First-principles data

compound	case	functional	remark	core-level C 1s binding energy (from the vacuum level of the adsorbate-free surface, calibrated to one measured line) [eV]
α-cristobalite SiO2(101) surface with 2.4 OSi(CH3)3 and 2.4 OH groups per nm²	surface C atom (bonded to 3 H, and to C of the adsorbate; 0.2 Å above the adsorbate-free surface's top heavy atom) beside reacted HCHO (turned into C2H5O (with CH3 from the slab, on Si)), coverage 0.61 per nm²	HSE06 ΔSCF on r2SCAN+rVV10 geometries	its lab check passed, but had no case like this; one of several forms of this termination; other products may be lower	290.04
hydroxylated monoclinic HfO2(-111) surface (2.3 terminal OH/nm², 2.3 bridging OH/nm²)	C atom (in C10H14IrO4; bonded to O and 2 C; one of 4 alike) of the adsorbed product of the step O-H* + Ir(acac)3 → O-Ir(acac)2* + Hacac, coverage 0.76 per nm²	PBEsol ΔSCF on r2SCAN+rVV10 geometries	its lab check passed, but had no case like this; the product may have lower forms; less sure, as electrons probably drifted into a level that the hole pulls down	291.50
pristine (0001) facet of β-phase Si3N4	C atom (in C2H5Ga; bonded to 2 H, C and Ga) of reacted GaEt3 (split into C2H5Ga (on N) and 2 × C2H5 (on Si)), coverage 0.67 per nm²	r2SCAN ΔSCF on r2SCAN+rVV10 geometries	its lab check passed, but had no case like this; the surface is metastable, as it has a lower form; other products may be lower	289.54